Calculated properties

According to HSE06 ΔSCF on r2SCAN+rVV10 geometries, a Cl atom (bonded to Al; one of 2 alike) of intact adsorbed AlCl3 on bare Si0.5Ge0.5(100) in the p(2×2) buckled-dimer reconstruction (surface coverage 0.82 nm⁻²) (remark: not checked against measurements; one random arrangement of the alloy) has a core-level Cl 2p3/2 binding-energy shift (relative to Cl bonded to Al in gaseous AlCl3) of -2.58 eV. According to harmonic transition-state theory on RPBE//rev-vdW-DF2, the reaction Hf(NH3)Br2* → Hf(HBr)(NH2)Br* on Hf/N-terminated HfN(100) (remark: only an estimate, as no saddle converged) has a log10 of the forward rate constant in s⁻¹ (200 °C) of -2.7, a log10 of the forward rate constant in s⁻¹ (300 °C) of 0.0, a log10 of the forward rate constant in s⁻¹ (400 °C) of 1.9 and a log10 of the backward rate constant in s⁻¹ (300 °C) of 12.0. At the r2SCAN+rVV10 level, the band of the C-O stretch of O bonded to C and two W (the higher in wavenumber of 2 such; one mode per cell) at the reacting site after the step Mo(CO)6 → Mo(CO)5* + CO* on bare W(110) (1.1 nm² cell) (remark: such values missed their lab check in r2SCAN+rVV10; the product may have lower forms) shows a harmonic wavenumber of 1389 cm-1. According to r²SCAN, an added nitrogen atom in amorphous Ru37Ta37N26 (in one cell, at the most stable site, with nearby atoms Ta 1.97, Ta 2.02, Ta 2.04, Ru 2.24, Ru 2.27 Å away) (remark: a learned potential made the glass) has a vibrational frequency of N in the fixed host (lowest of three modes) of 334 cm⁻¹, a vibrational frequency of N in the fixed host (middle of three modes) of 594 cm⁻¹ and a vibrational frequency of N in the fixed host (highest of three modes) of 750 cm⁻¹. According to r2SCAN+rVV10, the reconstructed fluorinated monoclinic HfO2(-111) surface bearing F, after adsorption of 1.5 HF/nm² (lateral cell area of 1.31 nm²) (remark: a rebuilt layer, which a real surface needn't reach) has a mean Bader charge before the modification (surface Hf bonded to 1 F of the added atoms) of 2.78 e, a mean Bader charge after the modification (surface Hf bonded to 1 F of the added atoms) of 2.82 e, a mean length of the intact back bonds to F, O before the modification (surface Hf bonded to 1 F of the added atoms) of 2.154 Å and a mean length of the intact back bonds to F, O after the modification (surface Hf bonded to 1 F of the added atoms) of 2.175 Å. At the HSE06 level, Ag substituting for Ga in cubic AlGa3P4 (P-43m) (atomically ordered alloy) (remark: less sure for a partly filled d or f shell; a charge may not be stable) shows a transition level above valence band (+1/0) of 0.03 eV and a transition level below conduction band (+1/0) of 2.26 eV. According to rev-vdW-DF2, the band of the bend of CH bonded to two C and Ru (mixed with the C-C stretch of CH bonded to two C and Ru; the 3rd highest in wavenumber of 5 such; 3 modes per cell) at the reacting site after the step O-H* + Ru(EtCp)2 → O-Ru(EtCp)* + EtCpH on hydroxylated α-Al2O3(0001), with 15.3 bridging OH per nm² (1.4 nm² cell) (remark: not checked against measurements; the product may have lower forms) has an infrared intensity (per cell, field normal to the surface) of 19 km/mol. At the RPBE//rev-vdW-DF2 level, CH3CH2OH adsorbed on Ru(0001) precovered with 1.3 dmpd per nm² (1.59 nm² cell, dmpd: 2,4-dimethylpentadienyl) (remark: the same calculation in rev-vdW-DF2 missed its lab check on clean surfaces; the clean surface's cell may differ in width) shows a change in adsorption energy from the clean surface (positive if weaker) of 0.18 eV. According to r²SCAN, an O atom (of a hydroxyl; neighbours Zn at 2.01 Å (which has 4 O), Zn at 2.01 Å (5 O), Zn at 2.04 Å (4 O); H at 0.971 Å; 0.97 Å from the defect) at interstitial H (charge +1; as a hydroxyl; nearest metals Zn at 2.2 Å, Zn at 2.3 Å, Zn at 2.5 Å, Zn at 2.7 Å and Zn at 2.7 Å) in a-InZnO (In:Zn = 1:3) (remark: such values missed their lab check; a learned potential made the glass) has a quadrupole coupling C_Q of ¹⁷O of -5.91 MHz and a field-gradient asymmetry η of 0.43. At the PBE0-D3(BJ)/SMD//B3LYP-D4 level, the Si–Si oxidation reaction between the HO2⁻ anion and the Si(OH)3–Si(SiH3)3 molecular cluster model of silicon in water (reactants plus 3 explicit H2O, etchant conc. 1 M, multistep oxidative route) (remark: this method missed its lab check) shows a Gibbs energy of the reactant complex relative to the separated reactants (25 °C) of -27.3 kJ/mol, a Gibbs energy of the first transition state relative to the separated reactants (Si-O forms and H transfer, 25 °C) of 22.3 kJ/mol, a Gibbs energy of the intermediate relative to the separated reactants (adduct, 25 °C) of 2.7 kJ/mol, a Gibbs energy of the second transition state relative to the separated reactants (Si-O forms, Si-Si breaks, O-O breaks and H transfer, 25 °C) of 6.3 kJ/mol and a Gibbs energy of the product complex relative to the separated reactants (25 °C) of -502.3 kJ/mol. At the optB88-vdW//rev-vdW-DF2 level, CH2CH2I on I-precovered Rh(111) (5.0 I/nm²) (simulation cell of 1.01 nm² in the surface plane) (remark: the same calculation in rev-vdW-DF2 missed its lab check on clean surfaces; an adsorbed state may be short-lived) shows a formation energy (against CH4(g), HI(g) and H2(g)) of 1.57 eV. According to DD-r2SCAN + one-dimensional multiphonon theory with HSE06 coupling, Rh substituting for Ga in zinc-blende GaAs (total magnetic moment 0 μB for q = +2 and 1 μB for q = +1) (remark: such values missed their lab check badly, and real capture can be far faster) has a direct multiphonon capture cross-section at 300 K (hole capture at charge +1) of 6.1e-16 cm². According to PBE0-D3(BJ)/SMD//B3LYP-D4, the wet-chemical oxidation of the Si-C bond in a SiOCH low-k dielectric (Si(OH)F2-CH3 cluster) by aqueous H2O2 (reactants plus 3 explicit H2O, etchant conc. 1 M, multistep oxidative route) (remark: this method missed its lab check; in ωB97M-V/SMD it lies below a neighboring minimum, so is no barrier from that side) has a Gibbs energy of the first transition state relative to the separated reactants (Si-O forms and H transfer, 25 °C) of 49.5 kJ/mol. At the rev-vdW-DF2 level, the band of the rock of CH3 bonded to Zn (2 modes per cell) at the reacting site after the step Zn(CH3)2(g) + H* → ZnCH3* + CH4(g) (at a surface P atom; with one H on each dimer) on H-covered In0.5Ga0.5P(001)-2×2 (1.3 nm² cell) (remark: the product may have lower forms) shows a harmonic wavenumber (intensity-weighted mean) of 682 cm-1. At the rev-vdW-DF2 level, the band of the rock of CH3 bonded to Si (mixed with the antisymmetric Si-C stretch of CH3 bonded to Si; motion of the slab's own bonds; the 3rd highest in wavenumber of 3 such; 2 modes per cell) at the reacting site before the step O-SiMe3* + SiH2(NEt2)2 → O-SiH2(NEt2)* + SiMe3(NEt2) (earlier: SiMe3(NMe2) binds at O-H and loses NMe2 as HNMe2) on SiO2(101) (α-cristobalite, 4.9 single silanols/nm²) (lateral cell size 1.6 nm²) (remark: not checked against measurements; less sure, as it couples to atoms that were held) shows an infrared intensity (per cell, field normal to the surface) of 0.2 km/mol. According to HISS + one-dimensional multiphonon theory with HSE06 coupling, Pt substituting for Ti in tetragonal TiSrO3 (I4/mcm) (total magnetic moment 1 μB for q = +1 and 0 μB for q = 0) (remark: depends on the cell's size; may include a distortion of the host itself; such values missed their lab check badly, and real capture can be far faster) has a direct multiphonon capture cross-section at 300 K (hole capture at charge 0) of 8e-16 cm². At the HISS level, O vacancy in amorphous In–Ga–Zn–O with a cation ratio In:Ga:Zn of 3:1:2 (simulation cell of 168 atoms, sample ID 2) (remark: a learned potential made the glass; not checked against measurements) shows a long-range migration barrier from the deepest site (charge +2) of 1.23 eV. According to RPBE//rev-vdW-DF2, cyclo[CCHCHCHCH]* → cyclo[CCCHCHCH]* + H* on Si/Ti-terminated Ti5Si3(0001) (remark: the program warned about an electronic state) has an activation barrier from the adsorbed reactant of 0.37 eV. According to HSE06 on r2SCAN+rVV10 geometries, a 6-layer WS2 multilayer stacked AbA BcB CaC AbA CaC AbA from the bottom up (bottom-up stacking notation, uppercase anions) (remark: not checked against measurements) has a mean electrostatic potential at layer 2's atoms minus layer 1's (from the bottom) of -41.7 mV, a mean electrostatic potential at layer 3's atoms minus layer 2's (from the bottom) of -49.2 mV, a mean electrostatic potential at layer 4's atoms minus layer 3's (from the bottom) of -49.2 mV, a mean electrostatic potential at layer 5's atoms minus layer 4's (from the bottom) of 48.5 mV and a mean electrostatic potential at layer 6's atoms minus layer 5's (from the bottom) of -54.1 mV. At the LAK on r2SCAN geometries level, an In atom (with a share of the trapped electrons; neighbours O at 2.14, 2.26, 2.31 and 2.35 Å; nearest metal In at 3.37 Å; 4.13 Å from the defect) at interstitial H (charge -1; as a hydroxyl; nearest metals Zn at 2.3 Å, In at 2.6 Å, In at 2.6 Å, Zn at 2.9 Å and In at 3.0 Å) in amorphous phase of In-Ga-Zn-O with 4:1:1 cation stoichiometry (remark: such values missed their lab check, which had only other elements; a learned potential made the glass; it may ionize in a larger cell; metals trap two of the electrons, and in HSE06 such forms are almost never as stable as charge +1) shows a quadrupole coupling C_Q of ¹¹⁵In of -171 MHz and a field-gradient asymmetry η of 0.43. According to ωB97M-V/C-PCM//B3LYP-D4, OH⁻-induced Si–Si cleavage of Si(SiH3)2(OH)-SiH3 in water (cluster model for Si) (plus 6 explicit H2O, etchant conc. 1 M, proceeding associatively) (remark: this method missed its lab check; the change with temperature is unreliable) has a log10 of the Eyring rate per bond in s⁻¹ (80 °C, 1 mol/L of etchant) of 6.0. According to ωB97M-V/SMD//B3LYP-D4, the aqueous cleavage of the Si-O bond of Si(C6H5)(OH)2-OSiH3 (a cluster model of a low-k film or a silane's monolayer) by acid hydrolysis with H3O⁺ (3 further explicit waters, etchant at 1 mol/L, an alternative to the lowest path found, direct path with no adduct) (remark: this method missed its lab check; probably too high, as the hydronium must stay beside the bond) has a Gibbs energy barrier at 25 °C (largest rise from the reactants or any minimum reached first) of 90.3 kJ/mol. According to RPBE at r2SCAN's lattice, Si on Al's site next to Zn on Al's site in wurtzite AlN (P63mc) (charge 0, C1 symmetry, atom: the defect's Si, with 4 N as neighbours) has a single-atom (Einstein) wavenumber (stiffest axis, with all other atoms held) of 579 cm-1. At the HSE06 on r2SCAN geometries level, a Ga atom (bonded to 4 O; 3.69 Å from the defect) at an O vacancy holding one H (charge +1; as H on metal; the missing O was bonded to 2 Ga and 1 Zn; nearest metals Ga at 1.7 Å, Ga at 1.7 Å, Zn at 2.6 Å, Ga at 3.5 Å and Zn at 3.5 Å) in amorphous In-Ga-Zn oxide (In:Ga:Zn = 2:3:1) (remark: such values missed their lab check; a learned potential made the glass; includes a lasting rearrangement of the glass) shows a quadrupole coupling C_Q of ⁷¹Ga of 11.0 MHz. At the PBEsol on HSE06 geometries level, a substitutional Ge dopant complexed with a substitutional O dopant in cubic C (Fd-3m) (charge -1, spin 1/2, about C1 symmetry, nucleus: C with 1 O at 1.31 Å and 3 C at 1.50 to 1.53 Å, 3.03 Å from the atom with the most spin) shows an isotropic ¹³C hyperfine coupling a of 23.2 MHz, an axial ¹³C hyperfine coupling b (A∥ = a + 2b) of 4.06 MHz and a net spin on the atom (in its Voronoi cell) of 0.028 electrons. According to r2SCAN+rVV10, a gain peak (mostly the Ge-H stretch of GeH bonded to Ge and two Si) in the infrared difference spectrum (after less before, reacting groups only, field normal to the surface, 20 cm-1 line width) of the step SiHCl3(g) → SiCl3* + H* (at the two atoms of one dimer (bare Ge and bare Ge)) on bare Si(001) slab with the (2×1) reconstruction (lateral cell size 2.4 nm²) (remark: not checked against measurements; the product may have lower forms) has an infrared intensity gained (per cell, as that of one line of the same height) of 14 km/mol. According to PBEsol on HSE06 geometries, N substituting for O complexed with N substituting for O in bixbyite Y2O3 (charge -1, spin 1/2, about C2 symmetry, nucleus: Y with 1 N at 2.29 Å and 5 O at 2.29 to 2.34 Å, 2.29 Å from the atom with the most spin, mean of 2 alike) (remark: this charge is never the stable one) has a net spin on the atom (in its Voronoi cell) of 0.001 electrons. According to HSE06-D3(BJ)//r2SCAN+rVV10 with a ωB97M-V cluster correction, the reaction Ge-H* + TiCl4 → Ge-Cl* + TiHCl3 (ligand's swap with surface hydrogen) on H-covered Ge(100)-(2×1) at 1 ML (one H per dimer atom) (1.28 nm² slab cell) (remark: not checked against measurements) has an adsorption energy before reaction (negative if bound) of -0.60 eV, a reaction energy (from the separated reactants to the separated products) of 0.89 eV, a reaction energy (from the separated reactants to the adsorbed products, before desorption) of 0.29 eV and a desorption energy of the gaseous product of 0.60 eV. According to ωB97M-V//ωB97X-D3(BJ), the gas-phase ligand exchange SiHCl3 + SiF4 → SiCl3F + SiHF3 (remark: not checked against measurements) has a reaction enthalpy at 298 K of 2.8 kJ/mol, a Gibbs energy of reaction at 100 °C and 1 bar of -1.5 kJ/mol, a Gibbs energy of reaction at 200 °C and 1 bar of -2.7 kJ/mol, a Gibbs energy of reaction at 300 °C and 1 bar of -3.8 kJ/mol and a Gibbs energy of reaction at 400 °C and 1 bar of -4.9 kJ/mol. According to HSE06 + one-dimensional multiphonon theory, a Ga-on-Zn antisite defect complexed with W substituting for In in monoclinic ZnGaInO4 (P2/m) (ordered cation arrangement, at the In site with 6 O nearest neighbours, mean distance 2.19 Å, net magnetization 1 μB in charge state +3 and 2 μB in charge state +2) (remark: the pair isn't bound at some charges; from an extrapolated curve; near or past the s-wave limit, so it only shows fast capture; such values missed their lab check badly, and real capture can be far faster) has a direct multiphonon capture cross-section at 300 K (electron capture at charge +3) of 2.2e-13 cm², a direct multiphonon capture cross-section at 150 K (electron capture at charge +3) of 4.4e-13 cm², a direct multiphonon capture cross-section at 450 K (electron capture at charge +3) of 1.5e-13 cm², a direct multiphonon capture coefficient at 300 K (electron capture at charge +3) of 5.2e-06 cm³/s and an activation energy of the capture cross-section near 300 K (electron capture at charge +3) of -0.03 eV. According to HSE06, P substituting for C complexed with Ti substituting for Si in 4H-SiC (P63mc) (4H polytype, charge 0, spin 1/2, on the quasi-cubic site of C and the quasi-cubic site of Si, about Cs symmetry, nucleus: Si with 4 C at 1.84 to 1.94 Å, 2.69 Å from the atom with the most spin, mean of 2 alike) (remark: not fully relaxed; the isotropic part lacks core polarization) has an isotropic ²⁹Si hyperfine coupling a of -18.2 MHz and an axial ²⁹Si hyperfine coupling b (A∥ = a + 2b) of -0.91 MHz. At the rev-vdW-DF2 level, an ordered monolayer of the carboxylic acid C12H22O2 (R-COOH → RCOO* + ½ H2, R = undec-10-enyl) on bare Al(111) surface (3.63 × 10¹⁴ molecules/cm², 1 per cell) (remark: not checked against measurements; a thicker slab binds a little more weakly) shows a reaction energy per molecule (from the uncoated surface and the gas, negative if favourable) of -2.60 eV and a reaction energy per area (from the uncoated surface and the gas, negative if favourable) of -9.4 eV/nm².